{"formula": "monoclinic Mg2Pd2Zn3", "sg": "C2/m, monoclinic", "xc": "r2SCAN", "ρλ figure of merit along the worst transport axis [×10⁻¹⁶ Ω m²]": 11.2}